{"compound": "ZnHg2SSe2", "space_group": "Cmc21, no. 36", "method": "Stillinger-Weber (force field)", "remark": "without LO-TO splitting", "highest phonon wavenumber at q = 0 (without LO–TO splitting) [cm^-1]": 431}
{"compound": "HfRu2Ga", "space_group": "Immm, no. 71", "method": "HSE06 hybrid DFT", "N(E) within ~0.4 eV of EF [states/eV per atom]": 0.640}